{"compound": "Bi1 Cr2 Gd1 O8", "space_group": "Imm2", "method": "r2SCAN+U shifted to the HSE06 gap", "refractive index at long wavelengths": 2.33, "electronic permittivity": 5.44, "refractive index at 589 nm": 2.56, "birefringence at long wavelengths": 0.244, "birefringence at 589 nm": 0.191, "onset of direct absorption at 1 per μm [eV]": 1.95}
{"compound": "CsK4I5", "space_group": "Immm", "method": "r2SCAN + SOC", "valence spin splitting [meV]": 0.00, "valence spin splitting coefficient α [eV Å]": 0.00, "conduction spin splitting [meV]": 0.00, "conduction spin splitting coefficient α [eV Å]": 0.00}
{"compound": "Fe3 Mn2 O24 P6 Sn1", "space_group": "P1", "method": "r2SCAN+U", "net magnetic moment [μB/atom]": 0.39}
{"compound": "Ca1 In2 Ir1", "space_group": "Cmcm", "method": "r²SCAN", "states at Fermi level with spin-orbit coupling [per eV per atom]": 0.49}